At the r²SCAN ΔSCF on r²SCAN+rVV10 geometries level, a Cl atom (bonded to Ta; Cl-Ta 2.25 Å; one of 2 alike) of intact adsorbed TaCl5 on bare Si(100), with buckled dimers (p(2×2)) (coverage 0.85 per nm²) (remark: not checked against measurements; partly dissociated, with a bond stretched by over 18%; at best metastable, as a reacted form is lower; less sure, as electrons probably drifted into a level that the hole pulls down) shows a Cl 2p3/2 CLS relative to gas-phase TaCl₅ (Cl bonded to Ta, averaged over 5 atoms) of -1.29 eV and a final-state effect on the Cl 2p3/2 BE shift, referenced to Cl bonded to Ta in the gas-phase TaCl₅ molecule (average of 5 such atoms) of -2.07 eV.

At the r²SCAN ΔSCF on r²SCAN+rVV10 geometries level, a Cl atom (in Cl3Si; bonded to Si; Cl-Si 2.01 Å; one of 2 alike) of reacted SiCl4 (split into Cl3Si (on O) and Cl (on In)) on In₂O₃(111) (bixbyite, clean surface) (areal coverage of 0.56 per square nanometer) (remark: not checked against measurements; other products may be lower) shows a Cl 2p3/2 core-electron binding energy shift (ΔCEBE) relative to Cl bound to Si in an isolated SiCl₄ molecule of -1.00 eV, a Cl 2p3/2 CLS in the initial-state approximation, relative to Cl bonded to Si in isolated SiCl₄ molecules of -0.03 eV and a final-state term of ΔBE(Cl 2p3/2) vs. gas-phase SiCl₄ (reference Cl bonded to Si) of -0.97 eV.

According to RPBE ΔSCF on r²SCAN+rVV10 geometries, a Cl atom (no bond to the surface; accepting 3 H bonds from N) of reacted HCl (split into Cl (with no bond to the surface) and H (on N)) on TiN(111) with a complete NH monolayer at the would-be N positions (areal coverage of 1.08 per square nanometer) (remark: not checked against measurements; an idealized termination; other products may be lower) has a Cl 2p3/2 binding energy shift relative to Cl bonded to H in gas-phase HCl (work function of the adsorbate-free surface added) of -7.97 eV.

According to r²SCAN ΔSCF on r²SCAN+rVV10 geometries, a Cl atom (in BClH3N2; bonded to B; accepting an H bond from N) of the adsorbed product of the step N-BCl2* + N2H4 → N-BCl(NHNH2)* + HCl (earlier: BCl3 binds at N-H and loses Cl as HCl) on β-Si₃N₄(0001) slab terminated by 6.0 NH₂ and 6.0 NH per square nanometer of surface (areal coverage of 0.67 per square nanometer) (remark: not checked against measurements; the product may have lower forms) has a Cl 2p3/2 core-electron binding energy shift (ΔCEBE) relative to Cl bound to B in an isolated BCl₃ molecule of -3.00 eV, a Cl 2p3/2 CLS in the initial-state approximation, relative to Cl bonded to B in isolated BCl₃ molecules of -1.87 eV and a final-state term of ΔBE(Cl 2p3/2) vs. gas-phase BCl₃ (reference Cl bonded to B) of -1.13 eV.

At the PBEsol ΔSCF on r²SCAN+rVV10 geometries level, a Cl atom (in Cl2Hf; bonded to Hf; accepting an H bond from O) of the adsorbed product of the step O-H* + O-HfCl3* → (O)2HfCl2* + HCl (earlier: HfCl4 binds at O-H and loses Cl as HCl) on amorphous HfO2 with 6.7 OH per nm² (coverage 0.84 per nm²) (remark: not checked against measurements; one small patch, and a learned potential made the glass; the product may have lower forms) shows a Cl 2p3/2 core-electron binding energy shift (ΔCEBE) relative to Cl bound to Hf in an isolated HfCl₄ molecule of -3.10 eV.

At the r²SCAN ΔSCF on r²SCAN+rVV10 geometries level, a Cl atom (in Cl4Si2; bonded to Si, and to Cu of the surface) of reacted Si2Cl6 (split into Cl4Si2 (on Cu and O) and 2 × Cl (on Cu)) on bare, unpassivated (111) Cu₂O (areal coverage of 0.81 per square nanometer) (remark: not checked against measurements; another termination may be more stable; the surface is metastable, as it has a lower form; other products may be lower) shows a Cl 2p3/2 core-electron binding energy shift (ΔCEBE) relative to Cl bound to Si in an isolated Si₂Cl₆ molecule of -1.35 eV, a Cl 2p3/2 CLS in the initial-state approximation, relative to Cl bonded to Si in isolated Si₂Cl₆ molecules of 0.53 eV and a final-state term of ΔBE(Cl 2p3/2) vs. gas-phase Si₂Cl₆ (reference Cl bonded to Si) of -1.88 eV.

At the PBEsol ΔSCF on r²SCAN+rVV10 geometries level, a Cl atom (bonded to Ta of the surface) of reacted SiH3Cl (split into SiH2 (on N and Ta), H (on Ta) and Cl (on Ta)) on clean c-TaN(100) with a distorted structure (areal coverage of 0.65 per square nanometer) (remark: not checked against measurements; the thin slab distorts; the surface is metastable, as it has a lower form; the slab is probably too thin, so it may be 0.4 eV off; other products may be lower) shows a Cl 2p3/2 binding energy shift relative to Cl bonded to Si in gas-phase SiH₃Cl (work function of the adsorbate-free surface added) of -4.37 eV.

According to r²SCAN ΔSCF on r²SCAN+rVV10 geometries, a Cl atom (bonded to 3 Co of the surface; one of 3 alike) of reacted InCl3 (split into In (on Co) and 3 × Cl (on Co)) on bare Co(0001) (coverage 1.19 per nm²) (remark: not checked against measurements; other products may be lower) has a Cl 2p3/2 binding energy shift relative to Cl bonded to In in gas-phase InCl₃ (work function of the adsorbate-free surface added) of -2.19 eV, a Cl 2p3/2 BE shift, initial-state part (adsorbate-free surface WF added, reference: Cl bonded to In in gas-phase InCl₃) of 0.71 eV and an electronic relaxation part of the work-function-corrected chlorine 2p3/2 XPS shift vs. Cl attached to In in InCl₃ vapour (Φ of the adsorbate-free surface added) of -2.90 eV.

At the HSE06 ΔSCF on r²SCAN+rVV10 geometries level, a Cl atom (bonded to Si; accepting an H bond from O) of intact adsorbed SiCl4 on hydroxylated monoclinic ZrO2(-111), with 4.5 bridging OH per nm² (coverage 0.75 per nm²) (remark: not checked against measurements; partly dissociated, with a bond stretched by over 18%; a bond of the surface opens) shows a Cl 2p3/2 core-electron binding energy shift (ΔCEBE) relative to Cl bound to Si in an isolated SiCl₄ molecule of -3.42 eV.

According to PBEsol ΔSCF on r²SCAN+rVV10 geometries, a Cl atom (in Cl2H2NV; bonded to V; one of 2 alike) of the adsorbed product of the step O-VCl3* + NH3 → O-VCl2(NH2)* + HCl (earlier: VCl4 binds at O-H and loses Cl as HCl) on (101) face of alpha-cristobalite SiO₂ carrying 4.9 hydroxyls per square nanometre as single silanols (areal coverage of 0.61 per square nanometer) (remark: not checked against measurements; the product may have lower forms) has a Cl 2p3/2 core-electron binding energy shift (ΔCEBE) relative to Cl bound to H in an isolated HCl molecule of -2.50 eV.

According to r²SCAN ΔSCF on r²SCAN+rVV10 geometries, a Cl atom (in Cl3Si; bonded to Si; Cl-Si 2.02 Å; one of 2 alike) of the adsorbed product of the step Si2Cl6 → SiCl3* + SiCl3* (SiCl3 = trichlorosilyl) on bare w-ZnO(101̄0) (areal coverage of 0.75 per square nanometer) (remark: not checked against measurements; the product may have lower forms) has a Cl 2p3/2 core-electron binding energy shift (ΔCEBE) relative to Cl bound to Si in an isolated Si₂Cl₆ molecule of -0.99 eV, a Cl 2p3/2 CLS in the initial-state approximation, relative to Cl bonded to Si in isolated Si₂Cl₆ molecules of -0.05 eV and a final-state term of ΔBE(Cl 2p3/2) vs. gas-phase Si₂Cl₆ (reference Cl bonded to Si) of -0.94 eV.

At the HSE06 ΔSCF on r²SCAN+rVV10 geometries level, a Cl atom (bonded to Si of the surface) of reacted BCl3 (split into BCl2 (on C and Si) and Cl (on Si)) on non-passivated (112̄0) surface of 4H-SiC (areal coverage of 0.93 per square nanometer) (remark: not checked against measurements; other products may be lower) shows a Cl 2p3/2 core-electron binding energy shift (ΔCEBE) relative to Cl bound to B in an isolated BCl₃ molecule of -2.75 eV.

At the PBEsol ΔSCF on r²SCAN+rVV10 geometries level, a Cl atom (bonded to Si) of intact adsorbed SiH3Cl on bare C54-phase TiSi₂(001) (areal coverage of 0.64 per square nanometer) (remark: not checked against measurements; the thin slab distorts; the surface is metastable, as it has a lower form; at best metastable, as a reacted form is lower) shows a Cl 2p3/2 binding energy shift relative to Cl bonded to Si in gas-phase SiH₃Cl (work function of the adsorbate-free surface added) of -3.68 eV.

According to RPBE ΔSCF on r²SCAN+rVV10 geometries, a Cl atom (in Cl4Mo; bonded to Mo; Cl-Mo 2.31 Å) of the adsorbed product of the step MoCl5 → MoCl4* + Cl* on bare Au(111) (coverage 0.86 per nm²) (remark: not checked against measurements; the real surface's full reconstruction is left out; the product may have lower forms) has a Cl 2p3/2 binding energy shift relative to Cl bonded to H in gas-phase HCl (work function of the adsorbate-free surface added) of -4.54 eV.

According to PBEsol ΔSCF on r²SCAN+rVV10 geometries, a Cl atom (bonded to Al of the surface; one of 2 alike) of intact adsorbed Si2Cl6 on clean Al(111) (areal coverage of 0.91 per square nanometer) (remark: not checked against measurements; partly dissociated, with a bond stretched by over 18%; at best metastable, as a reacted form is lower) has a Cl 2p3/2 binding energy shift relative to Cl bonded to Si in gas-phase Si₂Cl₆ (work function of the adsorbate-free surface added) of -3.54 eV.

According to HSE06 ΔSCF on r²SCAN+rVV10 geometries, a Cl atom (in Cl5Si2; bonded to Si; one of 5 alike) of the adsorbed product of the step O-H* + Si2Cl6 → O-Si(SiCl3)Cl2* + HCl (SiCl3 = trichlorosilyl) on AlN(10-10), with one OH on each top Al and one H on each top N (coverage 1.08 per nm²) (remark: not checked against measurements; the surface is metastable, as it has a lower form; the product may have lower forms) has a Cl 2p3/2 core-electron binding energy shift (ΔCEBE) relative to Cl bound to Si in an isolated Si₂Cl₆ molecule of -1.62 eV.